First-principles data

With SevenNet-l3i5 (machine-learned potential), we obtain for Y7In2Se3 (C2/m) an elastic Debye temperature θD of 218.3 K. Calculations on Mn3V2PtC2 (Cm) with MACE-MPA-0 (machine-learned potential) yield an elastic Debye temperature θD of 452.8 K. Calculations on Zr2B (C2/m) with PBEsol yield an elastic Debye temperature θD of 432.0 K. Calculations on Ta3Mo8 (C2/m) with PBEsol yield an elastic Debye temperature θD of 404.5 K. Calculations on Rb6TeSF2 (Fm-3m) with r2SCAN yield an elastic Debye temperature θD of 196.6 K. Calculations on BaCuGa2 (Cmcm) with PBEsol yield an elastic Debye temperature θD of 247.0 K. Calculations on TiSiGe (Pm) with r2SCAN yield an elastic Debye temperature θD of 561.9 K. With PBEsol, we obtain for Zr2GaN (R3m) an elastic Debye temperature θD of 484.5 K. With r2SCAN, we obtain for Y6P2As3Sb (C2/m) an elastic Debye temperature θD of 364.6 K. Calculations on LuTeH (P-6m2) with PBEsol yield an elastic Debye temperature θD of 323.6 K. Calculations on strontium pyroniobate (Sr2Nb2O7) (C2/m) with PBEsol yield an elastic Debye temperature θD of 310.0 K. Calculations on TiMo3 (Immm) with r2SCAN yield an elastic Debye temperature θD of 415.6 K. Calculations on ordered ZrAuAl0.5Ga0.5 (P-4m2) with N12 yield an elastic Debye temperature θD of 284.5 K. Calculations on Li4SrBi2 (R-3m) with PBEsol yield an elastic Debye temperature θD of 240.4 K. Calculations on Ni2InTe (Pbcm) with PBEsol yield an elastic Debye temperature θD of 299.3 K. With PBEsol, we obtain for Ag2AlTe3 (Cc) an elastic Debye temperature θD of 135.7 K. Calculations on FrSnAs (P63mc) with PBEsol yield an elastic Debye temperature θD of 157.2 K. Calculations on KMgSbBr4Cl2 (C2) with HSE06 yield an elastic Debye temperature θD of 137.1 K. Calculations on TiRu4SiGe2 (Pmmm) with r2SCAN yield an elastic Debye temperature θD of 441.7 K. Calculations on Cs2CdPbO4 (P2/m) with r2SCAN yield an elastic Debye temperature θD of 274.9 K. Calculations on Y4HfCN4 (I4/m) with PET-OMat-S (machine-learned potential) yield an elastic Debye temperature θD of 570.2 K. Calculations on NaSr2Pb2B3N6 (Fmmm) with PBEsol yield an elastic Debye temperature θD of 359.6 K. With EAM (force field), we obtain for PdAu5Cu8 (Cmmm) an elastic Debye temperature θD of 215.7 K. Calculations on CsAsS3 (Immm) with PBEsol yield an elastic Debye temperature θD of 120.4 K.